With DFT (r2SCAN), we obtain for La4AuGa3 (Pmm2, no. 25) a La 5d partial density of states at the Fermi level per eV per La atom of 0.89, a La 4f partial density of states at the Fermi level per eV per La atom of 0.096, an Au 5d partial density of states at the Fermi level per eV per Au atom of 0.089, a Ga 4s partial density of states at the Fermi level per eV per Ga atom of 0.019 and a Ga 4p partial density of states at the Fermi level per eV per Ga atom of 0.57.
Calculations on Y2Pt4ZnSi3 (P-4m2, no. 115) with DFT (r2SCAN) yield an elastic shear modulus of 34.0 GPa, an elastic modulus of 95.3 GPa, a negative ratio of transverse to axial strain of 0.40, a theoretical density of 10.6 g/cm³, a bulk modulus under hydrostatic loading of 158 GPa and a universal anisotropy index (5G_V/G_R + K_V/K_R − 6) of 4.6.
With DFT (r2SCAN), we obtain for BaSrAg (I4mm, no. 107) a volume per atom of 40.8 Å^3/atom.
With DFT (r2SCAN), we obtain for RhZnGa (Pmmm, no. 47) a minimum rhodium–gallium bond distance d_min of 2.50 Å and a minimum rhodium–zinc bond distance d_min of 2.57 Å.
With DFT (r2SCAN), we obtain for Rh2PtSn4 (R-3m, no. 166) a spectral width of the hyperbolic regime of 0.00 eV and a mean interband ε″ (800–2500 nm) of 30.
With DFT (r2SCAN), we obtain for Eu2(HPO3)3 (P-1, no. 2) a number of 5d electrons per europium atom in filled states of 1.1, a mean energy of the filled europium 5d states measured from the valence band edge of -3.32 eV, a number of 4f electrons per europium atom in filled states of 6.2, a mean energy of the filled europium 4f states measured from the valence band edge of -0.99 eV, a number of 1s electrons per hydrogen atom in filled states of 1.1 and a mean energy of the filled hydrogen 1s states measured from the valence band edge of -3.96 eV.
With DFT (r2SCAN), we obtain for CaPuO2(SeO3)2 (P-1) an effective mass of electrons of 34.00 m0.
Calculations on BaPdNpO6 (P-31c, no. 163) with DFT (r2SCAN) yield an effective mass of electrons of 5.30 m0.
Calculations on Ti4NiRh3 (P4/mmm, no. 123) with DFT (r2SCAN) yield an absorption cross section per particle volume (C_abs/V) for a small sphere immersed in water, 400 to 700 nm of 11 μm²/μm³ and an absorption cross section per particle volume (C_abs/V) for a small sphere immersed in water, 700 to 1350 nm of 5.8 μm²/μm³.
With DFT (r2SCAN), we obtain for Ag2Au (Cmcm, no. 63) a colour parameter L* of 94, a colour parameter a* of -8, a b* (CIELAB color) of 23 and a chroma C* of 25.
Calculations on TlSrMnI5 (C2/c) with r²SCAN+U+rVV10 yield a size of the spin moment per manganese atom with spin-orbit interaction included of 4.52 Bohr magnetons.
With DFT (r2SCAN), we obtain for Hf3CuN (Cmcm, no. 63) a Hf 5d partial density of states at the Fermi level per eV per Hf atom of 0.79, a Cu 3d partial density of states at the Fermi level per eV per Cu atom of 0.17 and a N 2p partial density of states at the Fermi level per eV per N atom of 0.046.